Q: What does r2SCAN+rVV10 on rescaled rev-vdW-DF2 geometries give for substitutional Ti at a top-layer Al site of the Al-terminated NiAl(100) surface (remark: the same calculation in rev-vdW-DF2 missed its lab check on pure metals)?
A: The segregation energy (from the like site 5.7 Å deep, negative if this site is favored) is -0.24 eV.

Q: What does DFT-r2SCAN give for an O atom (bonded to 2 In and 1 Ga; to 1 In and 2 Ga without the defect; 2.44 Å from the defect) at interstitial H (charge +1; as a hydroxyl; nearest metals Zn at 2.3 Å, Zn at 2.5 Å, In at 2.6 Å, In at 2.8 Å and In at 2.8 Å) in amorphous phase of In-Ga-Zn-O with 3:1:1 cation stoichiometry (remark: such values missed their lab check; a learned potential made the glass; includes a lasting rearrangement of the glass)?
A: The quadrupole coupling C_Q of ¹⁷O is 5.66 MHz and the field-gradient asymmetry η is 0.12.

Task: estimate the DFT-r2SCAN result for an O atom (bonded to 3 In and 1 Zn; 3.35 Å from the defect) at an O vacancy (charge +2; the missing O was bonded to 2 In and 2 Ga; nearest metals In at 2.2 Å, Ga at 2.3 Å, Ga at 2.4 Å, In at 2.7 Å and Ga at 3.3 Å) in glassy InGaZnO4 (remark: not checked against measurements; a learned potential made the glass; without the cell's charged background, about 0.2 eV higher per unit of positive charge; with the core hole its sign may differ).
Answer: initial-state O 1s binding-energy shift (relative to its element's mean in the defect-free film) 0.06 eV and initial-state O 1s binding-energy shift (relative to the same atom without the defect) 0.09 eV

Q: What does HSE06 ΔSCF on r2SCAN geometries give for a niobium–vacancy defect pair (Nb_{W}–v_{W}) in 2H-tungsten disulfide in P63/mmc (2H polytype, at the measured lattice, charge -1, atom: Nb with 6 S at 2.40 to 2.47 Å and 1 W at 3.04 Å, part of the defect) (remark: such values missed their lab check, which had only other elements)?
A: The core-level Nb 3d binding-energy shift (relative to Nb on W's site at charge -1) is 0.41 eV.

Q: What does harmonic transition-state theory on rev-vdW-DF2 give for the elementary step RuO4* → RuO3* + O* on CH3-covered Ru(0001) with 5.9 preadsorbed CH3 per nm² (1.02 nm² cell) (remark: this method missed its lab check on clean surfaces' barriers; an adsorbed state may be short-lived; it may split as it lands; may be too fast, as any rise to the separated fragments isn't counted)?
A: The log10 of the forward rate constant in s⁻¹ (200 °C) is 11.7, the log10 of the forward rate constant in s⁻¹ (300 °C) is 11.9 and the log10 of the forward rate constant in s⁻¹ (400 °C) is 12.0.

Q: What does DFT-r2SCAN give for the Σ3 (110) twist grain boundary in bcc Mo (pulled along its normal at 0 K with the lateral lattice held, 39-site bicrystal 2.7 Å across at its narrowest with boundaries 15 Å apart, 450 eV cutoff, strain counted from the clean bicrystal's length, tension positive)?
A: The normal stress (at 0% strain) is 0.0 GPa, the normal stress (at 3% strain) is 11.7 GPa, the normal stress (at 6% strain) is 21.3 GPa, the normal stress (at 9% strain) is 28.4 GPa, the normal stress (at 12% strain) is 33.8 GPa and the normal stress (at 15% strain) is 37.8 GPa.

Task: estimate the DD-PBE0 result for substitutional F on the O site in amorphous Ga-Zn-O (Ga:Zn = 1:1) (at an O site originally bonded to Ga at 1.85 Å, Ga at 1.89 Å, Zn at 2.12 Å, Zn at 2.25 Å, Fermi level at the conduction band minimum, against ½F2 and ½O2) (remark: a learned potential made the glass; not checked against measurements; one site in one model).
Answer: formation energy (charge +1) 0.46 eV and formation energy (charge -1) -0.12 eV

Q: What does PBEsol on rescaled r2SCAN geometries give for the Ti_Rh-N_i pair in rhodium in Fm-3m (108-site supercell) (remark: not checked against measurements; the interaction reaches far, so further shells and periodic images may matter)?
A: The binding energy (of the most stable configuration found, positive if they attract) is 0.406 eV.

Q: What does r2SCAN+rVV10 give for one H2S molecule on suspended graphene with a pore of one removed hexagon (six atoms) (dissociated and chemisorbed) (remark: one such state, which may not be the lowest)?
A: The largest displacement of an atom of the sheet is 0.16 Å, the net spin moment is 0.00 μB, the size of the largest atomic moment that opposes the main one (in its PAW sphere) is 0.55 μB and the size of the largest atomic moment (in its PAW sphere) is 0.55 μB.

Q: What does DFT-PBEsol give for in-plane Si diffusion at the Rh(111)/TiN(111) coincidence interface (N-terminated TiN) (matched at 16:13 surface cells, rotated by 13.9°, TiN strained by -0.4% and -0.4%) (remark: the same calculation in r2SCAN missed its lab check; an idealized interface)?
A: The energy of the substitutional Si above the most stable state of Si there is 0.00 eV and the energy of the pair of substitutional Si and a vacancy on Rh sites above the most stable state of Si there is 0.64 eV.

Q: What does DFT-HSE06 give for Rh on Mo's site in 2H-MoTe2 in P63/mmc (remark: this charge state isn't settled)?
A: The distance from the Rh atom to its nearest neighbour, Te (charge +2) is 2.61 Å and the displacement of the Rh atom from the lattice site (charge +2) is 0.25 Å.

Task: estimate the LAK on r2SCAN geometries result for a Zn atom (bonded to 4 O; 2.05 Å from the defect) at an O vacancy (charge +2; the missing O was bonded to 4 Zn; nearest metals Zn at 2.0 Å, Zn at 2.1 Å, Zn at 2.3 Å, Zn at 2.5 Å and Zn at 3.3 Å) in amorphous In-Zn mixed oxide with a molar In-to-Zn ratio of 1:5 (remark: such values missed their lab check; a learned potential made the glass; includes a lasting rearrangement of the glass).
Answer: quadrupole coupling C_Q of ⁶⁷Zn 18.4 MHz

Task: estimate the rev-vdW-DF2 result for the WS2 monolayer supported on a polar α-In2Se3-like Al2Se3 monolayer (2×2 on √3×√3 cells, rotated by 30°, the polar layer strained to fit, as the polar layer's dipole switches from away from WS2 to toward it) (remark: not checked against measurements; sensitive to the choice of valence shells).
Answer: change in energy 0.35 meV/Å²

Q: What does DFT-HSE06 give for C on Si's site next to P on Si's site in 4H-SiC in P63mc (on the quasi-cubic site of Si and the quasi-cubic site of Si, net spin 1 μB at charge 0 and 0 μB at charge -1) (remark: one charge is never the lowest (negative U); such energies were too low in their lab check)?
A: The vertical photoionization energy (electron release from charge -1) is 1.01 eV and the vertical emission energy if radiative (hole capture at charge -1) is 2.13 eV.

Task: estimate the ωB97M-V//r2SCAN+rVV10 with a CCSD(T) cluster correction result for the etch step (*O)2SiF2 + HCl(g) + H2O(g) → (*O)SiClF2 + *OH + H2O(g) (HCl breaking the Si-O back bond, with H2O as the proton's relay; once the site has reacted with 1 HF) on OH-terminated α-cristobalite SiO2(101) (4.9 single silanols/nm²) (1.63 nm² cell) (remark: not checked against measurements; a proton is already shared or passed in the adsorbed state).
Answer: co-adsorption energy of both molecules before reaction (negative if bound) -0.69 eV

Q: What does r2SCAN+rVV10 give for a shorted capacitor of tetragonal (P4mm) BaTiO3 (001) on SrO-ended SrRuO3(001) and under Au(001) (17 cation planes thick, ending in TiO2, cubic perovskite SrRuO3 and fcc Au strained to fit the film, abrupt single-domain model, polarized away from the top interface, planes counted from the interface that the polarization points away from) (remark: not checked against measurements)?
A: The out-of-plane polar cation-anion offset in cation plane 1 is 0.13 Å, the out-of-plane polar cation-anion offset in cation plane 2 is 0.08 Å, the out-of-plane polar cation-anion offset in cation plane 3 is 0.15 Å, the out-of-plane polar cation-anion offset in cation plane 4 is 0.12 Å, the out-of-plane polar cation-anion offset in cation plane 5 is 0.14 Å and the out-of-plane polar cation-anion offset in cation plane 6 is 0.12 Å.

Q: What does r2SCAN+rVV10 with HSE06 band edges give for tungsten replacing lead in galena (lead sulfide) in Fm-3m (remark: spin-orbit coupling matters here, and is left out; less sure for a partly filled d or f shell; a charge may not be stable; this method missed its lab check)?
A: The transition level above valence band (+4/+3) is 0.38 eV, the transition level below conduction band (+4/+3) is 0.43 eV, the transition level above valence band (+3/+2) is 0.44 eV and the transition level below conduction band (+3/+2) is 0.37 eV.

Task: estimate the DFT-HSE06 result for interstitial H near the interface of HfO2/SiO2 on Si0.5Ge0.5(001) strained to Si (0.6 Å into the amorphous SiO2 from interface 1, the upper (001) face of Si0.5Ge0.5 against SiO2, bonded to 1 Ge + 1 Si at charge +1, bonded to 1 Si at charge -1) (remark: one site in one model; its rebonding leaves an atom further out short of a bond; this method missed its lab check).
Answer: transition level above valence band of Si0.5Ge0.5 (0/-1) 0.36 eV, transition level below conduction band of Si0.5Ge0.5 (0/-1) 0.37 eV, transition level above valence band of amorphous SiO2 (0/-1) 4.81 eV, transition level below conduction band of amorphous SiO2 (0/-1) 2.67 eV, transition level above valence band of amorphous HfO2 (0/-1) 4.07 eV and transition level below conduction band of amorphous HfO2 (0/-1) 1.48 eV

Q: What does r2SCAN+rVV10//rev-vdW-DF2 give for SiBr3CH3* decomposition to SiBr3* and CH3* over the Si-terminated (210) facet of HfSi (lattice parameters ordered b < c < a) (remark: not checked against measurements)?
A: The reaction energy (each species adsorbed separately) is -0.78 eV.

Q: What does ωB97X-D3(BJ) give for the oxidative addition of GeH4 to Rh(C2H4)2(acac) in the gas phase, giving RhH(C2H4)2(GeH3)(acac) (acac: acetylacetonate) (remark: a species has a lower, rearranged form)?
A: The Ge-H distance (broken bond, in the product) is 2.52 Å, the Ge-H Mayer bond order (broken bond, in the product) is 0.07, the Rh-Ge distance (new bond in the product) is 2.38 Å, the Rh-Ge Mayer bond order (new bond in the product) is 0.93, the Rh-H distance (new bond in the product) is 1.54 Å and the Rh-H Mayer bond order (new bond in the product) is 0.79.

Task: estimate the harmonic transition-state theory on rev-vdW-DF2 result for the reaction Ti(CH3)Cl3* → TiCl3* + CH3* on Al-terminated Al3Ti(110) precovered with 10.7 C per nm² (1.4 nm² cell) (remark: this method missed its lab check on clean surfaces' barriers; the layer has a lower arrangement that the search missed; the surface itself rearranges; counts from the reactant's rearranged layer; the top may be too high, as its layer is in a higher form than the reactant's; may include a further rebuilding of the surface; any barrier to entering the layer is left out).
Answer: log10 of the reaction probability per collision from the gas (300 °C, if the layer doesn't block it) 0.0

Task: estimate the RPBE on r2SCAN+rVV10 geometries result for a hexagonal wurtzite Al0.67Sc0.33N(0001) slab between the Ti-terminated (111) surfaces of two TiN electrodes shorted together (8 cation planes thick, ordered alloy with zigzag chains of the rarer cation, rock-salt TiN strained to fit the film, single domain, with Mg in place of all the outermost cations at its top interface, polarized away from the top interface) (remark: not checked against measurements; the electrode is strained by up to 5.6%).
Answer: out-of-plane electric field in the film (negative if it opposes the polarization) 0.7 MV/cm

Task: estimate the transition-state theory with Eckart tunneling on ωB97M-V//ωB97X-D3(BJ) result for the gas-phase protolysis NbH3Cp2 + HCOOH → NbH2(HCOO)Cp2 + H2 (remark: this method missed its lab check on rates).
Answer: log10 of the reaction probability per collision (100 °C, high-pressure limit) -17.7, log10 of the reaction probability per collision (200 °C, high-pressure limit) -14.9, log10 of the reaction probability per collision (300 °C, high-pressure limit) -13.1 and log10 of the reaction probability per collision (400 °C, high-pressure limit) -11.7

Task: estimate the r2SCAN on HSE06 geometries result for Ti on Hf's site next to interstitial Li in monoclinic HfO2 in P21/c (charge 0, spin 1/2, about C1 symmetry, nucleus: Ti with 7 O at 2.02 to 2.41 Å and 1 Li at 2.31 Å, part of the defect and with the most spin) (remark: transition-metal guests' couplings missed their lab check; much of the isotropic part may be the PAW potential's error; the orbital term is left out, and may be large; in a test radical the isotropic part was over 25% off the all-electron value).
Answer: isotropic ⁴⁷Ti hyperfine coupling a 22.0 MHz